First-principles data

amorphous HfO₂ with 6.7×10¹⁴ OH/cm², reaction Hf(NMe2)4 → HfC8H24N4(H)* (in which the surface's O-H bond parts, with what it took from the surface in brackets; Hf(NMe2)4 = tetrakis(dimethylamido)hafnium) at a full inhibitor layer of butyl(dimethylamino)dimethylsilane (bound by SiMe2(nBu)(NMe2) + H* → SiC6H15* + C2H7N; 2.5 per nm²), less one molecule per cell,, 10 Pa gas pressure, 1.19 nm² cell / transition-state theory on r2SCAN+rVV10 (remark: not checked against measurements; one patch of a glass that a learned potential made; the product can fall back, so it assumes a further step that takes 1 s; with estimated vibrations) / log₁₀ of the net reaction rate per surface site (s⁻¹) at 150 °C, side reactions ignored -3.8 / log₁₀ of the net reaction rate per surface site (s⁻¹) at 250 °C, side reactions ignored -7.0 / log₁₀ of the net reaction rate per surface site (s⁻¹) at 350 °C, side reactions ignored -9.2